Computed values

Q: What does r2SCAN meta-GGA give for VCoPt2 (space group P4/mmm)?
A: The ΔH_f is -0.43 eV per atom.

Task: estimate the r2SCAN+rVV10 result for ordered Rb₀.₅Li₀.₅BBr₄ (space group R3̄, rhombohedral).
Answer: ΔH_f -1.00 eV per atom